Computed values

1. interstitial C at the (8 9̄ 1 12)/(3 2 5̄ 1̄8) asymmetric grain boundary (64°) of hcp Ru, number 9 of 106 candidate sites, most stable first, ranked by a machine-learned force field, solute areal density 0.8 nm⁻²: RPBE (remark: not checked against measurements) ΔE_seg (reference: solute at its most stable site in bulk Ru, negative = favourable) -1.25 eV
2. reaction IrO(chd)* → Ir(chd)* + O* on Ir(211), chd: 1,3-cyclohexadiene: harmonic transition-state theory on optB88-vdW//rev-vdW-DF2 (remark: the same calculation in rev-vdW-DF2 missed its lab check on barriers; the saddle has no imaginary mode on a rigid slab) lg(k_fwd/s⁻¹) at 200 °C 9.4, lg(k_fwd/s⁻¹) at 300 °C 10.0, lg(k_fwd/s⁻¹) at 400 °C 10.4, log10(k_rev/s⁻¹) at 300 °C, per site at unit coverages 1.6
3. diamond(111), with one H on each top C atom, band of the antisymmetric Hf-Cl stretch of Cl bonded to Hf (2 modes per cell) at the reacting site after the step C-H* + HfCl4 → C-HfCl3* + HCl, 0.9 nm² cell: r2SCAN+rVV10 (remark: the product may have lower forms) average length of the stretching bonds 2.322 angstrom, k∥ (Cartesian, interatomic, along the bond) 14.8 eV/Å²
4. Si0.5Ge0.5(100)-(2×1), with one H on each dimer atom, after replacing 0.8 H per nm² by I, reaction H(surface) + HI(g) → I(surface) + H2(g), 1.23 nm² cell: r2SCAN+rVV10 (remark: this method missed its lab check on metals; one random arrangement of the alloy) mean ΔE_rxn from zero up to this coverage -1.01 eV
5. gaseous Ti(NEtMe)3, name: tris(ethylmethylamido)titanium: binary-encounter-Bethe (BEB) theory on Hartree-Fock orbitals with an ωB97M-V threshold (remark: not checked against measurements; Hartree-Fock's electronic state may differ from DFT's) kiz (Maxwellian, Te = 2 eV) 1.5e-15 m³/s, kiz (Maxwellian, Te = 3 eV) 8.6e-15 m³/s, kiz (Maxwellian, Te = 5 eV) 4.7e-14 m³/s, kiz (Maxwellian, Te = 10 eV) 2.4e-13 m³/s
6. SiF adsorbed on Si-terminated C54-TiSi2(111) precovered with 8.8 Si per nm², 1.36 nm² cell: optB88-vdW//rev-vdW-DF2 (remark: the same calculation in rev-vdW-DF2 missed its lab check on clean surfaces) formation energy w.r.t. HF(g) + SiH₄(g) + H₂(g) -0.76 eV
7. bare TiN(100), surface Ti atom (bonded to 5 N, and to Cl of the adsorbate; 0.1 Å above the adsorbate-free surface's top heavy atom; one of 2 alike) beside reacted Cl2 (split into 2 × Cl (on Ti)), coverage 0.86 per nm²: PBEsol ΔSCF on r2SCAN+rVV10 geometries (remark: its lab check passed, but had no case like this; its calibration, in a metal, may not carry over; other products may be lower) Fermi-referenced Ti 2p3/2 XPS binding energy calibrated to a single measured peak 455.27 eV
8. α-BeO, Cuᵢ center, Δμi = 0 for all elements, relative to the elemental phases: r2SCAN with HSE06 band edges (remark: a lower state may be missing; not checked against measurements) midgap formation energy 8.16 eV, stable charge state q at midgap EF 1 e
9. attack of H₃PO₄(aq) that breaks the Si–N bond of Si(NH₂)₃-NHSiF₃ (a cluster representing silicon nitride), 3 additional explicit water molecules, 1 M etchant, associative pathway, not the lowest path found: r2SCAN-D4/SMD//B3LYP-D4 (remark: this method missed its lab check; ωB97M-V's Si-N barriers are far below those from measured etch rates) activation free energy at 25 °C (largest rise from the reactants or any earlier minimum) 114.5 kJ/mol
10. α-cristobalite SiO2(101) with 4.9 single silanols per nm², reaction O-SiMe2(NMe2)* + OH → O-SiMe(NMe2)(CH2)* + H2O (hydrogen abstraction by a radical; following O-H* + SiMe2(NMe2)2 → O-SiMe2(NMe2)* + HNMe2; the grafted Si is bonded to one O of the surface), 1.63 nm² cell: HSE06-D3(BJ)//r2SCAN+rVV10 (remark: not checked against measurements; no saddle was found) energetic span of the reaction path, desorption included (largest rise from any state to a later one) 0.14 eV
11. gas-phase reaction AlCpI2 → AlI2 + Cp: optB88-vdW//PBE0-D3(BJ) (remark: not checked against measurements) ΔH_298K of reaction 282.6 kJ/mol
12. gaseous GaCl2(OH2), name: aquadichlorogallium: PBE0-D3(BJ)//ωB97X-D3(BJ) (remark: not checked against measurements) IP_vert 8.57 eV, adiabatic ionization energy (AIE) 7.02 eV, EA_vert 1.72 eV, adiabatic electron affinity (AEA) with the anion as a loose complex of fragments 2.90 eV, vertical detachment energy of the anion (weakly bound fragments) 4.04 eV
13. α-Al2O3 (R-3c), Ge on Al's site next to interstitial O, charge -3, atom: O with 4 Al at 1.88 to 1.92 Å and 4 O at 2.12 to 2.44 Å, part of the defect: PBEsol ΔSCF on r2SCAN geometries (remark: such values missed their lab check) ΔEB(O 1s) relative to the perfect crystal -2.41 eV
14. porous organosilicate glass (SiCOH) with two methyl groups to three Si (modelled as Si27C18O45H54), one CO2 molecule, at one cell's bottleneck, centred 2.39 Å from the nearest atom of the undisturbed glass, closest contact O to H 2.54 Å: rev-vdW-DF2 on r2SCAN+rVV10 geometries (remark: not checked against measurements; the glass is a bond-switching model; the gas only turns or shifts at the saddle; a lower path may be missing; the top is approximate, as no saddle converged) overall permeation barrier along the optimal minimum-energy path (MEP) through the glass, referenced to the isolated gas species -0.14 eV, overall diffusion barrier along the optimal minimum-energy path (MEP) through the glass, referenced to the lowest-energy site 0.20 eV
15. CH3CHCH adsorbed on Si-terminated MnP-type RhSi(011) (axes b < a < c): rev-vdW-DF2 shortest C-Si distance (adsorbate C, surface Si) 1.86 angstrom, internal C-H bond length of the adsorbate 1.10 angstrom, longest C-C bond length in the adsorbate 1.49 angstrom
16. bare W(110), N atom (in C5H15N2Si; bonded to 2 C and Si) of reacted SiMe2(NMe2)2 (split into C5H15N2Si (on W) and CH3 (on W)), coverage 0.88 per nm²: r2SCAN+rVV10 (remark: other products may be lower) N–C bond length 1.45 angstrom, N–Si bond length 1.74 angstrom, z coordinate relative to the highest non-hydrogen atom of the slab without adsorbate 3.6 angstrom
17. low-density amorphous InGaZnO₄ (4.75 g/cm³), Ga atom (bonded to 4 O at 1.81 to 1.91 Å), no defects, quench #5: HSE06 on r2SCAN geometries (remark: such values missed their lab check; a learned potential made the glass) nuclear quadrupole coupling constant C_Q of ⁷¹Ga 12.9 MHz
18. amorphous SiBCN network in which 8% of the atoms are hydrogen (simulation cell Si₂₈B₂₄N₅₄C₈H₁₀), reaction Si-N + H2O → Si-OH + H-N of one molecule with one Si-N bond, for one 1.86 Å bond between the attacked Si (bound to 3 N, 1 C) and the leaving N (bound to 3 Si, at 107° and 119° to the bond), selected for a low-energy transition state: transition-state theory on r2SCAN+rVV10 (remark: not checked against measurements; the glass is a bond-switching model; this glass's gap and easiest reactions may be those of defects; no tunnelling or back reaction) intrinsic rate constant at 400 °C with the molecule in place at the bond (log10 of the value in s⁻¹) 11.9, log10 of the number of reactions per bond per second at 400 °C when equilibrated with the gas at 1 bar 9.6, intrinsic rate constant at 900 °C with the molecule in place at the bond (log10 of the value in s⁻¹) 12.4, log10 of the number of reactions per bond per second at 900 °C when equilibrated with the gas at 1 bar 7.6
19. amorphous indium-zinc oxide (1:2 In:Zn), O atom (neighbours Zn at 1.89 Å (which has 4 O), Zn at 1.89 Å (4 O), In at 2.03 Å (5 O); 2.69 Å from the defect) at an O vacancy holding one H (charge +1; as H on metal; the missing O was bonded to 1 In and 3 Zn; nearest metals Zn at 1.6 Å, Zn at 2.3 Å, In at 2.3 Å, Zn at 2.9 Å and Zn at 3.6 Å): r2SCAN ΔSCF (remark: not checked against measurements; a learned potential made the glass; includes a lasting rearrangement of the glass; without the cell's charged background, about 0.2 eV higher per unit of positive charge) O 1s chemical shift in binding energy, referenced to the average of all O sites in the defect-free film -0.16 eV
20. pair of neutral Sc and Pb atoms in vacuum, lowest-energy spin-unrestricted solution found: scalar-relativistic r2SCAN (remark: spin-contaminated, so the true ground state's may differ) 2M_S at R = 2.4 Å 1, 2M_S at R = 2.6 Å 1
21. clean Mo(110), reaction MoO2Cl2 → MoO2Cl* + Cl* at a full inhibitor layer of butanal (bound by butanal → C4H7O* + ½ H2; 5.9 per nm²), surface cell area 1.54 nm²: optB88-vdW//r2SCAN+rVV10 (remark: not checked against measurements; the inhibitors move aside, over an unknown barrier) reaction energy to the adsorbed products, relative to the separated reactants 0.53 eV
22. hydroxylated HfO₂ (monoclinic) (001), 7.6 bridging OH/nm^2, reaction O-H* + TaCl5 → O-TaCl4* + HCl (first ligand exchange), 1.06 nm² supercell: r2SCAN+rVV10 (remark: this method missed its lab check on barriers; a lower path may exist) energy barrier measured from the adsorbed state 0.69 eV, TS energy vs. separated reactants -1.59 eV, energetic span of the reaction path, desorption included (largest rise from any state to a later one) 0.69 eV
23. bare (011̄2) facet of Cr₂O₃, 1.32 nm² supercell: HSE06-D3(BJ)//r2SCAN+rVV10 valence band maximum of the slab relative to vacuum -6.39 eV, absolute conduction band edge energy of the slab (vacuum scale) -2.85 eV
24. hydrogenated amorphous silicon carbonitride (a-SiCN:H, 21 at.% H, Si₄₆N₃₂C₂₆H₂₈ cell), one NH3 molecule, energetically preferred site in one glass model, centered 2.33 Å from the nearest atom of the unperturbed network, closest approach N–H at 2.18 Å: rev-vdW-DF2 on r2SCAN+rVV10 geometries (remark: not checked against measurements; the glass is a bond-switching model; for the intact gas, which may also react with the glass) E(host + dissolved gas) − E(host) − E(free gas) -0.70 eV